First-principles data

| formula | space group | case | functional | remark | result |
|---|---|---|---|---|---|
| MgAl2O4 spinel | Fd-3m | interstitial Pd | r2SCAN with HSE06 band edges | a lower state may be missing | ZPL energy for hole capture by the 0 charge state 4.03 eV; Franck-Condon shift dFC for capture of a hole by a center of charge 0 1.38 eV; avg. phonon energy (h⁺ capture at q = 0) 65 meV; ΔEb (classical, nonradiative hole capture, q = 0) 1.27 eV; full width at half maximum of the emission band at 300 K for hole capture at charge 0 0.76 eV |
| wurtzite CdS | P63mc | Ir on Cd's site | DD-RSH-CAM | - | 0–0 transition energy for electron capture starting from charge state +1 1.69 eV; E_rel (e⁻ capture at q = +1) 0.50 eV; average phonon energy for electron capture in charge state +1 34 meV; lower bound on the electron–phonon coupling strength (Huang–Rhys S) for electron capture at defect charge +1 14.8; classical barrier for nonradiative electron capture in the +1 charge state 0.72 eV; free-to-bound emission peak (radiative electron capture, initial q = +1) 1.20 eV |
| ordered In0.125Al0.875N | Cm | Ce substituting for In, atomically ordered alloy | DD-RSH-CAM | not checked against measurements | ZPL energy for hole capture by the 0 charge state 3.28 eV; Franck-Condon shift dFC for capture of a hole by a center of charge 0 0.83 eV; avg. phonon energy (h⁺ capture at q = 0) 87 meV; lower bound on the Huang–Rhys factor S for hole capture in charge state 0 9.6; ΔEb (classical, nonradiative hole capture, q = 0) 1.81 eV; luminescence band maximum for radiative capture of a hole by the defect with charge 0 2.45 eV |
| β-YF3 | - | interstitial P atom | HSE06 | a lower state may be missing; this method missed its lab check on levels | ZPL energy for hole capture by the 0 charge state 5.64 eV; Franck-Condon shift dFC for capture of a hole by a center of charge 0 2.19 eV; avg. phonon energy (h⁺ capture at q = 0) 38 meV; lower bound on the Huang–Rhys factor S for hole capture in charge state 0 57.6; ΔEb (classical, nonradiative hole capture, q = 0) 1.35 eV; luminescence band maximum for radiative capture of a hole by the defect with charge 0 3.44 eV |
| Zn4SeS3 | P-43m | interstitial Mn, an ordered alloy | DD-RSH-CAM | a lower state may be missing; this method missed its lab check on levels | ZPL energy for hole capture by the +1 charge state 3.01 eV; Franck-Condon shift dFC for capture of a hole by a center of charge +1 1.16 eV; avg. phonon energy (h⁺ capture at q = +1) 24 meV; lower bound on the Huang–Rhys factor S for hole capture in charge state +1 49.0; ΔEb (classical, nonradiative hole capture, q = +1) 0.75 eV; luminescence band maximum for radiative capture of a hole by the defect with charge +1 1.86 eV |
| Si2CN4 | Aea2 | Fe substituting for C | HSE06 | this method missed its lab check on levels | ZPL energy for hole capture by the -1 charge state 2.90 eV; Franck-Condon shift dFC for capture of a hole by a center of charge -1 0.79 eV; avg. phonon energy (h⁺ capture at q = -1) 94 meV; lower bound on the Huang–Rhys factor S for hole capture in charge state -1 8.4; ΔEb (classical, nonradiative hole capture, q = -1) 1.40 eV; luminescence band maximum for radiative capture of a hole by the defect with charge -1 2.11 eV |
| ordered In0.25Al0.75P | P-43m | interstitial Co atom, atomically ordered alloy | r2SCAN with HSE06 band edges | a lower state may be missing | ZPL energy for hole capture by the 0 charge state 1.61 eV; Franck-Condon shift dFC for capture of a hole by a center of charge 0 0.23 eV; avg. phonon energy (h⁺ capture at q = 0) 36 meV; lower bound on the Huang–Rhys factor S for hole capture in charge state 0 6.3; ΔEb (classical, nonradiative hole capture, q = 0) 2.13 eV; full width at half maximum of the emission band at 300 K for hole capture at charge 0 0.27 eV |
| rhombohedral LaAlO3 | R-3c | W on Al's site | r2SCAN with HSE06 band edges | - | ZPL energy for hole capture by the +2 charge state 3.01 eV; Franck-Condon shift dFC for capture of a hole by a center of charge +2 0.92 eV; avg. phonon energy (h⁺ capture at q = +2) 86 meV; lower bound on the Huang–Rhys factor S for hole capture in charge state +2 10.8; ΔEb (classical, nonradiative hole capture, q = +2) 1.18 eV; full width at half maximum of the emission band at 300 K for hole capture at charge +2 0.69 eV |